Simulation summary

Compound; Space group; Case; Theory; Result; observed
rhombohedral InYSe2; R-3m; -; DFT (r2SCAN); "calculated density 5.25 g/cm3; energy above the convex hull of competing phases 36 meV/atom; cohesive energy of the solid 4.41 eV/atom"; -
orthorhombic AuLi3Te2; Ibam; -; DFT (r2SCAN); "calculated density 5.72 g/cm3; energy above the convex hull of competing phases 92 meV/atom; cohesive energy of the solid 2.94 eV/atom"; -
cubic thorium monosulfide; Fm-3m; -; r2SCAN+rVV10; "calculated density 9.45 g/cm3; energy above the convex hull of competing phases -197 meV/atom; cohesive energy of the solid 6.83 eV/atom; total density of states (TDOS) at E_F 0.62 per eV per atom"; density = 9.57 g/cm³ (cubic, theoretical density), cohesive energy = 6.55 eV per atom (heat of atomization)
CsPdBr3; Pm-3m; no spin; r2SCAN+rVV10; "calculated density 5.56 g/cm3; cohesive energy of the solid 3.05 eV/atom; total density of states (TDOS) at E_F 0.238 per eV per atom"; -
triclinic silver dichromate; P-1; -; r2SCAN+U; "calculated density 4.74 g/cm3; energy above the convex hull of competing phases -8 meV/atom"; density = 4.77 g/cm³ (298 K)
hexagonal Mo5N6; P63/mcm; -; DFT (r2SCAN); "calculated density 8.16 g/cm3; cohesive energy of the solid 5.64 eV/atom; total density of states (TDOS) at E_F 0.05 per eV per atom"; -
monoclinic BeLiN; P21/c; -; DFT (r2SCAN); "calculated density 2.10 g/cm3; energy above the convex hull of competing phases 46 meV/atom; cohesive energy of the solid 4.34 eV/atom"; -
tetragonal AgSrSb; P4/nmm; -; r2SCAN+rVV10; "calculated density 6.33 g/cm3; energy above the convex hull of competing phases 60 meV/atom; cohesive energy of the solid 3.45 eV/atom"; -
monoclinic iridium diboride; C2/m; -; r2SCAN+rVV10; "calculated density 12.57 g/cm3; cohesive energy of the solid 6.78 eV/atom; total density of states (TDOS) at E_F 0.34 per eV per atom"; -
trigonal Mg2CN2Cl2; P-3m1; -; DFT (r2SCAN); "calculated density 2.36 g/cm3; energy above the convex hull of competing phases 38 meV/atom; cohesive energy of the solid 4.64 eV/atom"; -
LaEu2O4Br; R-3m; -; DFT (r2SCAN); "calculated density 6.67 g/cm3; cohesive energy of the solid 5.74 eV/atom"; -
Ca3Pd13Sb2; P4/mmm; -; DFT (r2SCAN); "calculated density 9.07 g/cm3; energy above the convex hull of competing phases 29 meV/atom; cohesive energy of the solid 4.13 eV/atom; total density of states (TDOS) at E_F 0.25 per eV per atom"; -